{"formula": "MgPb2S3", "sg": "Immm", "xc": "r2SCAN meta-GGA", "cell parameter a [Å]": 3.969, "lattice constant b [Å]": 5.823, "cell parameter along the c axis [Å]": 12.34, "volumetric mass density [g/cm³]": 6.228, "mean nearest-neighbour distance [Å]": 2.751}
{"formula": "Zn2SCl2", "sg": "P-3m1", "xc": "HSE06+D3", "cell parameter a [Å]": 3.562, "cell parameter along the c axis [Å]": 8.816, "volumetric mass density [g/cm³]": 4.006, "mean nearest-neighbour distance [Å]": 2.477}
{"formula": "AgGeSiAs2P", "sg": "P1", "xc": "GGA-PBEsol", "cell parameter a [Å]": 3.860, "lattice constant b [Å]": 5.715, "cell parameter along the c axis [Å]": 6.864, "volumetric mass density [g/cm³]": 4.960, "mean nearest-neighbour distance [Å]": 2.351, "average bond length from P to its 4 closest atoms [Å]": 2.352}
{"formula": "Ni4Au", "sg": "R-3m", "case": "at 2 GPa", "xc": "r2SCAN meta-GGA", "cell parameter a [Å]": 2.612, "cell parameter along the c axis [Å]": 30.83, "volumetric mass density [g/cm³]": 11.81, "mean nearest-neighbour distance [Å]": 2.463, "distance from nickel to the closest atom in its first coordination shell [Å]": 2.426, "longest center-to-vertex distance in the Ni coordination polyhedron [Å]": 2.730}
{"formula": "CuCOBr", "sg": "Pmn2_1", "xc": "HSE06+D3", "cell parameter a [Å]": 3.906, "lattice constant b [Å]": 8.330, "cell parameter along the c axis [Å]": 5.199, "volumetric mass density [g/cm³]": 3.366, "mean nearest-neighbour distance [Å]": 1.647}
{"formula": "YNi", "sg": "Cmcm", "xc": "r2SCAN meta-GGA", "cell parameter a [Å]": 3.850, "lattice constant b [Å]": 10.39, "cell parameter along the c axis [Å]": 4.027, "volumetric mass density [g/cm³]": 6.087, "mean nearest-neighbour distance [Å]": 2.672}
{"formula": "BaCu2HfS4", "sg": "I222", "case": "+1.2% uniaxial strain along [100]", "xc": "r2SCAN meta-GGA", "cell parameter a [Å]": 6.224, "lattice constant b [Å]": 7.472, "cell parameter along the c axis [Å]": 8.305, "volumetric mass density [g/cm³]": 4.910, "mean nearest-neighbour distance [Å]": 2.351, "distance from hafnium to the closest atom in its first coordination shell [Å]": 2.406}
{"formula": "Rb2AuI", "sg": "R3m", "xc": "HSE06 hybrid DFT", "cell parameter a [Å]": 5.048, "cell parameter along the c axis [Å]": 26.42, "volumetric mass density [g/cm³]": 4.228, "mean nearest-neighbour distance [Å]": 3.622}